Simulation summary

## CCCHCHCO(a) → CCHCHCC(a) + O(a) on the Rh(100) facet
RPBE//rev-vdW-DF2 results
forward activation barrier from the adsorbed reactant: 1.20 eV

## reaction Ru(Me-amd)2(CO)2* → Ru(CH3NC(CH3)NCH2)(Me-amd)(CO)2* + H* on Ru(10-15) precovered with 5.9 NH per nm², 1.69 nm² cell, Me-amd: N,N'-dimethylacetamidinate
r2SCAN+rVV10//rev-vdW-DF2 results
remark: the same calculation in rev-vdW-DF2 missed its lab check on clean surfaces' barriers; the layer rearranges into a higher form than its reference, and a lower one may exist; the search may have missed a lower arrangement of the layer
forward activation barrier from the adsorbed reactant: 0.80 eV
transition-state energy referenced to the vapour-phase reactant: -2.80 eV
transition-state destabilization relative to the clean surface, both energies referenced to the gas (positive = less stable): 2.82 eV

## the reaction H2O2* → OOH* + H* on Ir(111) precovered with 7.8 CO per nm², 1.03 nm² cell
rev-vdW-DF2 results
remark: this method missed its lab check on clean surfaces' barriers; the layer rearranges into a higher form than its reference, and a lower one may exist
forward activation barrier from the adsorbed reactant: 0.56 eV